Computed values

* In2Al3P2As3 (R3m), (11-20) surface, 8.1 Å film: DFT-PBEsol average nearest-neighbor distance 2.418 Å, height difference between the highest and lowest nuclei in the film 7.110 Å, minimum interatomic distance 2.319 Å
* monoclinic Pb₂SnS₂Se(0 1 0) slab (No. 8), 4.3 Å thick film: DFT-PBE average nearest-neighbor distance 2.715 Å, height difference between the highest and lowest nuclei in the film 2.174 Å, minimum interatomic distance 2.641 Å